DFT results

Rb3Ta2AsS11 (space group Cc) by rev-vdW-DF2 → formation energy from the elements -0.91 eV per atom
LuCd4O(BO3)3 (space group Cm) by HSEsol → formation energy from the elements -2.15 eV per atom
eulytite-type Bi4Ge3O12 by PBEsol → formation energy from the elements -1.53 eV per atom
gurimite (Ba3V2O8) by PBE0 → formation energy from the elements -3.01 eV per atom
shandite-type Co3Sn2S2 by rVV10 → formation energy from the elements -0.33 eV per atom
TiP-type MoC by optB88-vdW → formation energy from the elements 0.03 eV per atom [observed: MoC (phase not stated): formation enthalpy = -8.368 kJ/mol (298 K)]
trigonal Mg3Bi2 by revPBE → formation energy from the elements -0.22 eV per atom [observed: formation enthalpy = -36.5 kcal/mol, or -0.317 eV/atom]
CoPt3 (space group Pm-3m) by BEEF-vdW → formation energy from the elements -0.06 eV per atom
rock-salt GdN by rev-vdW-DF2 → formation energy from the elements -1.76 eV per atom [observed: formation enthalpy = -331 kJ/mol, or -1.72 eV/atom (rock salt)]
D022 NbAl3 by r2SCAN+D4 → formation energy from the elements -0.48 eV per atom
monoclinic CuF2 (space group P21/c) by r2SCAN+U → formation energy from the elements -1.88 eV per atom [observed: formation enthalpy = -126.9 kcal/mol (298 K)]
vysotskite (PdS) by r2SCAN → formation energy from the elements -0.47 eV per atom [observed: formation enthalpy = -75 kJ/mol, or -0.389 eV/atom]